Computed values

PBEsol predicts that Cd2HgMgS4 (space group #25) (remark: doubtful) has a static dielectric constant of 11.

HSE06 gives Ag2AlBTe3Se (space group P1) (remark: doubtful: it includes the strain energy of another functional's geometry) an enthalpy of mixing ΔH_mix from the I-4 end members Ag2AlBSe4 and Ag2AlBTe4 of 9.421 meV/atom.

PBEsol gives SrPt2SiAl (space group I-4m2) (remark: without LO-TO splitting) a top zone-centre optical mode of 313 1/cm.

HSE06 gives MnGeO3 (space group Pmma) (remark: not the ground state; doubtful: it includes the strain energy of another functional's geometry) a formation energy from the elements of -1.8 eV per atom.

r2SCAN gives MgHfN2 (space group #156) (remark: without LO-TO splitting) a top zone-centre optical mode of 692 1/cm.

MACE-MPA-0 (machine-learned potential) predicts that LaCoSi (space group #109) has a lowest optical-branch frequency at the BZ center (negative for an imaginary mode) of 45.27 1/cm.

optB86b-vdW gives Sc2SbBi (space group #194) a mean atomic volume of 26 Å3/atom.

r2SCAN predicts that Ga4PAs3 (space group #6) has a mass density of 5.026 g/cm3, an avg. NN distance rNN of 2.407 Å, an a-axis lattice constant of 6.520 Å, a unit-cell edge length b of 3.956 Å, a unit-cell edge length c of 6.848 Å and a lattice parameter β (conventional cell) of 90.01 degrees.